First-principles data

compound & symmetry & system & method & remark & result \\
\hline
Zr$_5$TiSi$_4$ & P4/m & - & SG4 & - & volume 17.8 Å³/atom \\
Cd3SSeTe & Imm2 & - & r2SCAN meta-GGA & - & formation energy -0.68 eV/atom \\
Ti$_2$Mo$_2$Rh & I4/mmm & (110)-oriented surface, 8.8 Å film & r2SCAN meta-GGA & - & mean distance to the nearest neighbour 2.588 Å; distance between the film's outermost nuclei 6.577 Å; shortest distance between two atoms 2.514 Å \\
CdPbO$_3$ & R$\bar{3}$ & (10$\bar{1}$1)-oriented surface, 9.3 Å film & HSE06 hybrid DFT & - & computed band gap 1.54 eV \\
Ru4Zn2GaGe & P4/mmm & Si substituting for Ge, 1 in 4 & HSE06 hybrid DFT & - & density of states within about 0.4 eV of the Fermi level 0.829 states/eV per atom \\
Cu$_6$Zn & R$\bar{3}$ & Hg substituting for Zn, 1 in 4 & DFT (PBEsol) & - & density of states within about 0.4 eV of the Fermi level 0.303 states/eV per atom \\
Cd$_6$ZnS$_7$ & I$\bar{4}$m2 & neutral Zn antisite on the Cd site (site 1 of 3), 28-atom cell, from the pure elements & DFT-LDA & doubtful: it includes the strain energy of another functional's geometry & formation energy -0.04 eV \\
MgMn$_2$Cl$_6$ & C2/m & nanosheet, 1 layer & vdW-DF2 & not the ground state & largest spin moment on one atom 4.453 μB \\
Ag$_4$ZnIn$_2$ & C2/m & - & r2SCAN+D3(BJ)-ATM & - & formation energy 0.02 eV/atom \\
Ti$_2$Cu$_3$Al$_3$ & Pmmm & neutral Ti antisite on the Al site (site 1 of 3), 32-atom cell & HSEsol & doubtful: the average over energy may be far from the value at the Fermi level itself, and can even change the other way & density of states within about 0.4 eV of the Fermi level 0.540 states/eV per atom \\
Mg13Ag2 & P-1 & In substituting for Ag, 1 in 6 & HSE06 hybrid DFT & - & substitution energy 0.25 eV \\
Li2UBr6 & P-31c, trigonal & - & HSE06+D3(BJ) & not the ground state; doubtful: the run may have ended in a false, metastable or unconverged electronic or spin state & computed band gap 0.00 eV \\